neodymium iridate [#227] by r2SCANh → ΔH_f -2.20 eV/atom
Ca4SrO5 [#87] by G0W0 from r2SCAN (with r2SCAN's spin-orbit coupling added) → computed lowest direct G₀W₀ quasiparticle gap including SOC 6.34 eV, smallest vertical gap minus band gap by single-shot GW including spin-orbit effects 0.09 eV